Computed values

Q: What does SCAN give for a freestanding sheet of MoS4W (in-plane strain ε_xx = ε_yy = +2%)?
A: The electron affinity (EA) is 4.6 eV.

Q: What does PBE+D3(BJ) give for SSeSr2(110) in P4/mmm (15.5 Å thin film)?
A: The electron affinity (EA) is 2.2 eV.

Q: What does DFT-PBE give for the (100) surface of ZrTiO4 in C2/m (12.2 Å film)?
A: The electron affinity (EA) is 3.8 eV.

Q: What does DFT-r2SCAN give for the (100) surface of TiSiO4 in C2/m (4.4 Å film)?
A: The electron affinity (EA) is 4.3 eV.

Q: What does HSE06@PBE give for a (010) slab of HfZrO4 (HZO) in Pmmn (3.6 Å thin film)?
A: The electron affinity (EA) is 1.8 eV.

Task: estimate the PBE+D3(BJ) result for a freestanding sheet of Hf4S5Se3 in Cm (3L).
Answer: electron affinity (EA) 5.2 eV

Q: What does DFT-PBEsol give for Pb2SeTe(110) in Pmc21 (15.9 Å thin film)?
A: The electron affinity (EA) is 4.3 eV.

Task: estimate the DFT-PBE result for AsIn2Sb(11-20) in P3m1 (6.8 Å thin film).
Answer: electron affinity (EA) 4.2 eV

Q: What does DFT-PBEsol give for a film, in (001) orientation, of HfTiO4 (hafnium titanate) (ca. 7 Å thick, in the ordered crystal's own setting, outermost O sites occupied by Te)?
A: The electron affinity (EA) is 4.7 eV.

Task: estimate the HSE06@PBE result for the (010) surface of Si2N2O in Cmc21 (11.0 Å film).
Answer: electron affinity (EA) 2.9 eV

Q: What does DFT (LDA) give for a freestanding sheet of S6Sn2Zr in C2/m (2L)?
A: The electron affinity (EA) is 6.0 eV.

Task: estimate the PW91 result for a freestanding sheet of Hf2Pt2SSe7 (remark: doubtful).
Answer: electron affinity (EA) 4.8 eV

Task: estimate the DFT-r2SCAN result for a film, in (010) orientation, of MgO3Zn2 (around 15 Å thick, {110} surface in the parent cubic setting).
Answer: electron affinity (EA) 4.3 eV

Q: What does DFT (LDA) give for the (11-20) surface of CuPt-ordered InAlP2 in R3m (6.0 Å film)?
A: The electron affinity (EA) is 5.1 eV.

Q: What does DFT-PBE give for the (001) surface of AgTcO4 in I41/a (5.5 Å film)?
A: The electron affinity (EA) is 5.6 eV.

Q: What does PBE0@PBE give for beta-NOTa(001) (7.7 Å thin film)?
A: The electron affinity (EA) is 4.1 eV.

Task: estimate the DFT-HSE06 result for the (11-20) surface of HgZnSe2 in R3m (4.1 Å film).
Answer: electron affinity (EA) 3.7 eV

Q: What does PBE+D3(BJ) give for a sheet of InGaSSe in Cm (1 layer) (remark: doubtful)?
A: The electron affinity (EA) is 4.2 eV.

Task: estimate the DFT-PBE result for GaIn2Sb3(11-20) in P3m1 (9.0 Å thin film).
Answer: electron affinity (EA) 3.7 eV

Task: estimate the DFT-PBEsol result for GaInS3(11-20) in R3c (9.5 Å thin film).
Answer: electron affinity (EA) 5.4 eV

Task: estimate the DFT-PBE result for rock salt thallium bromide(001) (6.8 Å thin film).
Answer: electron affinity (EA) 2.5 eV

Q: What does HSE06@PBE give for the (100) surface of MgZnO2 in Pmn21 (9.8 Å film)?
A: The electron affinity (EA) is 3.3 eV.

Q: What does DFT-r2SCAN give for the (010) surface of Pb3SSe2 in Immm (12.1 Å film)?
A: The electron affinity (EA) is 3.2 eV.

Task: estimate the DFT-PBE result for CdMgO3Zn(11-20) in P3m1 (6.3 Å thin film).
Answer: electron affinity (EA) 4.2 eV

Task: estimate the DFT-PBEsol result for a (11-20) slab of InGaZnO4 (IGZO) in R3m (6.6 Å thin film).
Answer: electron affinity (EA) 4.8 eV

Task: estimate the DFT (LDA) result for a freestanding sheet of GeSb4SnTe8 in P2/m (2L).
Answer: electron affinity (EA) 4.3 eV

Q: What does DFT (LDA) give for MgO4Zn3(010) in Amm2 (11.9 Å thin film)?
A: The electron affinity (EA) is 6.1 eV.

Task: estimate the PW91 result for a (110) slab of ZrSiO4 (zirconium silicate) in F-43m (11.7 Å thin film).
Answer: electron affinity (EA) 4.5 eV

Q: What does r²SCAN+D3(BJ) give for a freestanding sheet of BiI6Sb in R3 (1-layer slab)?
A: The electron affinity (EA) is 3.8 eV.

Q: What does rSCAN give for Al2AsP(11-20) in P3m1 (9.8 Å thin film)?
A: The electron affinity (EA) is 3.9 eV.

Q: What does PW91 give for a (110) slab of MgO (magnesium oxide) in Fm-3m (8.8 Å thin film)?
A: The electron affinity (EA) is 2.6 eV.
Experimentally, MgO (Fm-3m) has an electron affinity of 1 eV.

Task: estimate the DFT (LDA) result for a freestanding sheet of Al2SeTe in R3m (2L) (remark: doubtful).
Answer: electron affinity (EA) 4.0 eV